[HSE] HfZrO4 (HZO) in Pc, Co_Hf defect, M_tot = 3 μ_B at q = -2, M_tot = 2 μ_B at q = -3 (remark: the host also self-traps holes; such energies were too low in their lab check): vertical transition energy for radiative hole capture, initial charge state -3 = 4.10 eV
[HISS] beta-Si3N4 in P63/m, Mg on Si's site next to a vacancy of N, on the N site with 3 Si neighbours at a mean 1.73 Å, net spin 0 μB at charge +1 and 1 μB at charge 0 (remark: one charge is never the lowest (negative U); such values missed their lab check): classical (Franck-Condon) emission energy for radiative electron capture at charge +1 = 2.21 eV, vertical photoionisation energy for electron release from charge state 0 = 6.26 eV, vertical transition energy for radiative hole capture, initial charge state 0 = 0.36 eV, vertical photoionisation energy for hole release from charge state +1 = 4.42 eV
[HSE] silicon-I, As_Si-V_Si complex, M_tot = 1 μ_B at q = 0, M_tot = 0 μ_B at q = -1 (remark: the spin is unsure; such energies were too low in their lab check): classical (Franck-Condon) emission energy for radiative electron capture at charge 0 = 0.07 eV, vertical photoionisation energy for electron release from charge state -1 = 0.64 eV, vertical transition energy for radiative hole capture, initial charge state -1 = 0.50 eV, vertical photoionisation energy for hole release from charge state 0 = 1.07 eV
[HISS] monoclinic HfO2 in P21/c, Os on Hf's site, net spin 2 μB at charge 0 and 1 μB at charge -1 (remark: such values missed their lab check): classical (Franck-Condon) emission energy for radiative electron capture at charge 0 = 1.57 eV, vertical photoionisation energy for electron release from charge state -1 = 3.42 eV
[HSE] 4H-silicon carbide, Re_Si defect, k configuration on the Si sublattice, M(q = +1) = 2 μ_B, M(q = 0) = 1 μ_B (remark: such energies were too low in their lab check): classical (Franck-Condon) emission energy for radiative electron capture at charge +1 = 0.91 eV, vertical photoionisation energy for electron release from charge state 0 = 1.47 eV, vertical transition energy for radiative hole capture, initial charge state 0 = 1.67 eV, vertical photoionisation energy for hole release from charge state +1 = 2.23 eV
[DD-r2SCAN] quartz (silica) in P3221, Pt_i defect, M_tot = 0 μ_B at q = +2, M_tot = 1 μ_B at q = +1 (remark: a lower electronic state was found; such values missed their lab check): classical (Franck-Condon) emission energy for radiative electron capture at charge +2 = 5.21 eV, vertical photoionisation energy for electron release from charge state +1 = 8.75 eV, vertical transition energy for radiative hole capture, initial charge state +1 = 1.84 eV, vertical photoionisation energy for hole release from charge state +2 = 5.37 eV
[HISS] cubic diamond (carbon), Cu_C defect, M_tot = 3 μ_B at q = 0, M_tot = 2 μ_B at q = -1 (remark: such values missed their lab check): classical (Franck-Condon) emission energy for radiative electron capture at charge 0 = 2.80 eV, vertical photoionisation energy for electron release from charge state -1 = 3.17 eV, vertical transition energy for radiative hole capture, initial charge state -1 = 2.85 eV, vertical photoionisation energy for hole release from charge state 0 = 3.22 eV
[DD-r2SCAN] monoclinic zirconia in P21/c, Hg_Zr defect, M_tot = 0 μ_B at q = +2, M_tot = 1 μ_B at q = +1 (remark: such values missed their lab check): classical (Franck-Condon) emission energy for radiative electron capture at charge +2 = 3.94 eV
[HSE] wurtzite zinc oxide in P63mc, V_Zn defect, M_tot = 2 μ_B at q = 0, M_tot = 1 μ_B at q = -1 (remark: such energies were too low in their lab check): classical (Franck-Condon) emission energy for radiative electron capture at charge 0 = 1.06 eV, vertical photoionisation energy for electron release from charge state -1 = 2.32 eV, vertical transition energy for radiative hole capture, initial charge state -1 = 0.22 eV, vertical photoionisation energy for hole release from charge state 0 = 1.48 eV
[HSE] α-alumina in R-3c, Ru_i defect, M_tot = 2 μ_B at q = +4, M_tot = 1 μ_B at q = +3 (remark: the same atoms are lower as another defect; it has rearranged away from the named sites; an unsure charge correction; such energies were too low in their lab check): classical (Franck-Condon) emission energy for radiative electron capture at charge +4 = 6.03 eV, vertical photoionisation energy for hole release from charge state +4 = 2.08 eV
[HSE] hexagonal gallium nitride, K_Ga defect, M_tot = 0 μ_B at q = +2, M_tot = 1 μ_B at q = +1 (remark: the spin is unsure; may be a broken-symmetry spin state; such energies were too low in their lab check): classical (Franck-Condon) emission energy for radiative electron capture at charge +2 = 2.35 eV, vertical photoionisation energy for hole release from charge state +2 = 0.86 eV
[HISS] β-Ga2O3 in C2/m, vacancy of O next to interstitial H, on the O site with 3 Ga neighbours at a mean 1.91 Å, net spin 1 μB at charge +2 and 0 μB at charge +1, in a metastable form at charge +2 (remark: one charge is never the lowest (negative U); the pair isn't bound at some charges; such values missed their lab check): classical (Franck-Condon) emission energy for radiative electron capture at charge +2 = 3.34 eV
[DD-r2SCAN] wurtzite aluminum nitride, H_i defect, M_tot = 1 μ_B at q = 0, M_tot = 0 μ_B at q = -1 (remark: one charge is never the lowest (negative U); such values missed their lab check): classical (Franck-Condon) emission energy for radiative electron capture at charge 0 = 2.24 eV, vertical photoionisation energy for electron release from charge state -1 = 5.05 eV, vertical transition energy for radiative hole capture, initial charge state -1 = 1.60 eV, vertical photoionisation energy for hole release from charge state 0 = 4.41 eV
[HISS] sinoite (disilicon dinitride oxide), V_Si defect, M_tot = 1 μ_B at q = -3, M_tot = 0 μ_B at q = -4 (remark: an unsure charge correction; such values missed their lab check): classical (Franck-Condon) emission energy for radiative electron capture at charge -3 = 1.27 eV, vertical photoionisation energy for electron release from charge state -4 = 3.44 eV, vertical transition energy for radiative hole capture, initial charge state -4 = 3.99 eV, vertical photoionisation energy for hole release from charge state -3 = 6.16 eV
[HSE] zinc-blende GaAs in F-43m, Ti on Ga's site, net spin 1 μB at charge 0 and 2 μB at charge -1 (remark: such energies were too low in their lab check): classical (Franck-Condon) emission energy for radiative electron capture at charge 0 = 0.11 eV, vertical photoionisation energy for electron release from charge state -1 = 0.28 eV, vertical transition energy for radiative hole capture, initial charge state -1 = 1.07 eV, vertical photoionisation energy for hole release from charge state 0 = 1.24 eV